Calculated properties

As2MoTi [Pmc2_1, no. 26] by DFT (r2SCAN) → heat of formation -0.66 eV/atom
AlIn4Zr5 [P4/mmm, no. 123] by DFT (r2SCAN) → volume 21.4 Å3/atom
SiSnTe2(010) [Pm, no. 6] by r2SCAN+rVV10 → γ_surf 0.35 J/m^2
CaCoNSi [P4/nmm, no. 129] by DFT (r2SCAN) → mass per unit volume 4.22 g/cc, ΔE vs. competing phases 20 meV per atom, cohesive energy per atom 4.98 eV/atom, density of states at the Fermi level 0.20 per eV per atom
Sc5Se5Si [C2/m, no. 12] by anisotropic Eliashberg theory in r2SCAN → Tc within anisotropic Migdal-Eliashberg theory at the r2SCAN level 0.0 K
Sc3Zn11 [Immm, no. 71] by DFT (r2SCAN) → mass per unit volume 6.33 g/cc, ΔE vs. competing phases 11 meV per atom, cohesive energy per atom 2.33 eV/atom, density of states at the Fermi level 0.48 per eV per atom
MgSe3Zn2 [Cc, no. 9] by DFT (r2SCAN) → volume 23.9 Å3/atom
Dy4Ga12Pd [Im-3m, no. 229] by anisotropic Eliashberg theory in r2SCAN → Tc within anisotropic Migdal-Eliashberg theory at the r2SCAN level 0.0 K
CNNaS [Pnma, no. 62] by HSEsol → total magnetic moment per atom 0.00 μB/atom
GeOTi3 [Cmcm, no. 63] by DFT (PBEsol) → intrinsic (phonon-limited) resistivity along the easy transport direction at room temperature 42.10 uOhm cm, electrical resistivity anisotropy ratio (max/min) 2.19, phonon contribution to the electrical resistivity at 77 K (Ziman formula) 4.88 uOhm cm, phonon-limited (1/ρ)(dρ/dT) at room temperature 0.409 % per K, Drude relaxation time at room temperature 11.3 fs, plasma frequency (PBEsol) 2.88 eV
LiMn2Ni9 [P4/mmm, no. 123] by DFT (r2SCAN) → total magnetic moment per atom 1.04 μB/atom
Ho5S4 [R-3m, no. 166] by DFT (r2SCAN) → heat of formation -1.98 eV/atom
Ge2IrLu2 [C2/m, no. 12] by DFT (r2SCAN) → elastic shear modulus 61 GPa, Young's modulus 156 GPa
chalcopyrite-type LiN2P by DFT (r2SCAN) → mass per unit volume 2.95 g/cc, ΔE vs. competing phases -212 meV per atom, cohesive energy per atom 4.60 eV/atom
TeZr3 [I-4, no. 82] by DFT (r2SCAN) → rms group velocity of electrons at the Fermi energy 1.54 10⁵ m/s
LuGaO3 [P63cm] by PBE0 → heat of formation -2.85 eV/atom
CaAlGe2 [P-3m1] by r2SCAN, from the optical spectrum → free-carrier plasma energy 1.51 eV
BLaN2 [P-1, no. 2] by G0W0 with the Bethe-Salpeter equation (from r2SCAN) → energy of the lowest-lying direct excitonic state at the G₀W₀+BSE level 3.58 eV, calculated excitonic binding energy entering the optical bandgap 0.25 eV
Ta3Te2 [I4/mmm, no. 139] by G0W0 from r2SCAN → τ_e at 2 eV (G₀W₀) 7.2 fs, inelastic mean free path of electrons at 2 eV from one-shot GW 2.72 nm, inelastic mean free path of electrons at 5 eV from one-shot GW 0.8 nm, inelastic lifetime τ of 2 eV holes in the G0W0 approximation 7.3 fs, inelastic scattering length of holes at 2 eV in the G0W0 approximation 2.4 nm
Na2ZnGeSe4 [I-4] by DFT (r2SCAN) → heat of formation -0.88 eV/atom
Lu2Hf2O7 [C2/m] by hybrid DFT (HSE06) → calculated min. direct gap 5.97 eV, calculated E_gap with SO coupling 5.75 eV
B2Fe6Si(10-11) [P-62m, no. 189] by DFT (r2SCAN) → γ_surf 2.22 J/m^2
GeSe2 [Fdd2, no. 43] by r2SCAN+rVV10 → mass per unit volume 4.38 g/cc, ΔE vs. competing phases 11 meV per atom, cohesive energy per atom 3.44 eV/atom; vs experiment: GeSe2 (layered, α-GeS2 type, P21/c): density = 4.39 g/cm³; GeSe2 (phase not stated): cohesive energy = 3.14 eV per atom (heats of formation)
N3Ti4Zn [P6_3/mmc, no. 194] by DFT (r2SCAN) → total magnetic moment per atom 0.00 μB/atom
LaNiOs [Imma, no. 74] by DFT (r2SCAN) → K_0 144 GPa
Cu8Ge [I4/mmm, no. 139] by revTPSS → heat of formation -0.03 eV/atom
Pd2SSe [P-4m2, no. 115] by r2SCAN+rVV10 → elastic shear modulus 15 GPa, Young's modulus 44 GPa
Bi2GeO5 [Cmc21] by DFT (r2SCAN) → mass per unit volume 8.07 g/cc, ΔE vs. competing phases 7 meV per atom, cohesive energy per atom 4.33 eV/atom
PdTiY [P4/nmm, no. 129] by DFT (r2SCAN) → total magnetic moment per atom 0.00 μB/atom
O10Sr2W3 [C2/m, no. 12] by r2SCANh → total magnetic moment per atom 0.00 μB/atom
Ag3Cl7Pb2 [Cmc2_1, no. 36] by r2SCAN+rVV10 → K_0 25 GPa
MoO4Zn [P2/c, no. 13] by r2SCANh, of the electrons alone, at long wavelengths → double refraction 0.215, optical index n 2.248